[r²SCAN] Y2MnS4 [Cmc21], O substituting for S (site 4 of 4), 1 in 16 (remark: not the ground state; doubtful: the result may have an error that comes from the set-up or the analysis): mean distance from the doped site to its 4 nearest neighbours = 2.432 Å
[r²SCAN] (100)-oriented SnHfSr₂O₆ surface [I4/m], 5.7 Å thin film: mean distance to the nearest neighbour = 2.083 Å, distance between the film's outermost nuclei = 4.906 Å, shortest distance between two atoms = 1.905 Å
[mBEEF] Nb3Al2 [P4/mbm], (100) surface, 17.4 Å film (remark: doubtful: it includes the strain energy of another functional's geometry): surface energy = 2.52 J/m²
[HSE06] PtZrHfSe₆ [Cm], ultrathin sheet, 1L: electron affinity = 4.52 eV
[r²SCAN] TaHfZr₂C₂N₂ [C2/m]: lattice constant a = 10.73 Å, lattice constant b = 3.234 Å, lattice constant c = 11.21 Å, density = 10.29 g/cm³, mean distance to the nearest neighbour = 2.257 Å, β of the conventional cell = 100.0 °
[vdW-DF-C09] (010)-oriented In₂IrCa surface [Cmcm], 10.4 Å thin film (remark: doubtful): density of states within about 0.2 eV of the Fermi level = 0.490 states/eV per atom
[HSE06] Ag3Sn [Imm2], (100) surface, 4.7 Å film: calculated band gap = 0.00 eV; vs experiment: bulk Ag3Sn (Pmmn): band gap 0 eV (a metal, no gap)
[HSE06] ScBi2AlO6 [P21/c], (010) surface, 11.2 Å film: electron affinity = 2.80 eV
[HSE12s] ordered PtS₀.₇₅Se₁.₂₅ [Pm], ultrathin sheet, 1L: calculated smallest direct gap = 2.063 eV
[MACE-MPA-0 (machine-learned potential)] BiInO3 [R3c]: formation energy = -1.54 eV per atom
[PBEsol] Ru₆MgAs₄ [P6̄m2]: density of states within about 0.4 eV of the Fermi level = 0.646 states/eV per atom
[r²SCAN] PbTe2 [Pnnm], (001) surface, 11.8 Å film: ionization energy = 4.47 eV
[B3PW91] half-Heusler RhThSb: calculated widest gap near the Fermi level = 1.610 eV, calculated gap between filled and empty levels = 1.610 eV
[PBEsol] CoCr [Pmma]: density of states within about 0.4 eV of the Fermi level = 1.135 states/eV per atom
[HISS] rhombohedral MoS₂: calculated widest gap near the Fermi level = 1.461 eV, calculated gap between filled and empty levels = 1.461 eV
[HSE06+D3] SiSTe [P2₁/c], ultrathin sheet, 1L: electron affinity = 3.21 eV
[HSE06] MoVSi₄ [Cmme]: bulk modulus = 212 GPa
[WC] KC [I41/acd], Si substituting for C, 1 in 16 (remark: doubtful: it includes the strain energy of another functional's geometry): substitution energy = 1.18 eV
[HSE06] AuPt₂Sc₃ [P4/mmm], neutral Au_Pt, 24-atom supercell, elemental reference states (remark: doubtful: it includes the strain energy of another functional's geometry): formation energy = 1.09 eV
[PBEsol] SnCu₂Au₂ [I4mm], neutral Sn_Au (10-fold site), 25-atom supercell, elemental reference states: formation energy = 0.31 eV
[r²SCAN] (100)-oriented eta-Sn₄Au surface [Ccce], 6.6 Å thin film (remark: doubtful: the k-mesh, or the interpolation on it, may be too coarse): density of states within about 0.2 eV of the Fermi level = 0.343 states/eV per atom
[OFR2] Hg₂Cd₅S₆Se [Imm2], neutral Cd_Hg (next to 4 S), 28-atom supercell, elemental reference states (remark: doubtful: it includes the strain energy of another functional's geometry): formation energy = -1.04 eV
[PBEsol+SOC] CoSrAsO₆ [P312]: magnetic moment = 0.22 μB per atom
[PBEsol] FeBiO₃ [R3̄c] (remark: doubtful): formation energy = -1.25 eV per atom